Calculated properties

C9H9NO3S [P-1]; r²SCAN+rVV10; second-order elastic constant C24 2.2 GPa; second-order elastic constant C25 1.2 GPa; second-order elastic constant C26 4.9 GPa; second-order elastic constant C34 -7.4 GPa; second-order elastic constant C35 0.3 GPa; second-order elastic constant C36 0.5 GPa
Al3Pd12Zr [P4/mmm]; r2SCAN meta-GGA; Bader volume averaged over Zr sites 12.2 Å^3; Bader volume averaged over Pd sites 16.9 Å^3; Bader volume averaged over Al sites 7.6 Å^3